Computed values

Q: What does DFT-r2SCAN give for Mg impurity at the Sigma 11 (113) symmetric tilt boundary about [1-10] in fcc Ir (substitutional at an Ir site 1.3 Å from the GB plane, one solute per 0.86 nm²) (remark: this method missed its lab check)?
A: The segregation energy ΔE_seg from a bulk Ir substitutional site (negative if bound) is -0.14 eV.